Computed values

PBEsol ΔSCF on r²SCAN+rVV10 geometries predicts that a surface Hf atom (bonded to 6 O, and to N of the adsorbate; 3.2 Å below the adsorbate-free surface's top heavy atom) beside intact adsorbed SiMe2(NMe2)2 on OH-terminated amorphous HfO2 (6.7 OH nm⁻²) (areal coverage of 0.84 per square nanometer) (remark: its lab check passed, but had no case like this; one small patch, and a learned potential made the glass; its calibration, in a metal, may not carry over; less sure for a transition metal in a compound) has a Hf 4f7/2 core-electron binding energy (CEBE) from the adsorbate-free substrate's vacuum level on a scale anchored to one measured line of 20.42 eV.